formula & space group & case & theory & minimum He-Ti distance [Å] & minimum He-Si distance [Å] & distance from He to the nearest ideal Si lattice site (vacant) [Å] \\
\hline
TiSi2 & Fddd & interstitial He, most stable site, He next to 1 Ti and 2 Si, host Si displaced off the lattice sites & r2SCAN & 1.75 & 2.08 & 1.08 \\